Hf3N6WZr2 (space group P3m1, #156) / SOGGA11 / atomic volume 11.4 Å^3/atom
W (wolfram) (space group Pm-3n, #223), -0.5% uniaxial strain along [110] / r2SCAN meta-GGA / strain energy per atom 0.431 meV/atom / uniaxial stress (tension positive) -1.679 GPa